DFT results

compound, space group, theory, remark, energy of mixing from GaAlO3 and GaInO3 in the R32 structure [meV/atom]
Ga2AlInO6, "R3, No. 146", LAK, doubtful: it includes the strain energy of another functional's geometry, 7.445